Computed values

According to TM, TaNb2MoS8 (space group Pmm2) (+1% uniaxial strain along [100], other dimensions held) has a near-Fermi-level density of states (DOS, window half-width ≈ 0.4 eV) of 0.572 states/eV per atom.
According to rVV10, C5H8BrIN2OTe (space group P-1) (remark: doubtful) has a hole effective mass mh* harmonically averaged over directions of 3.439 mₑ.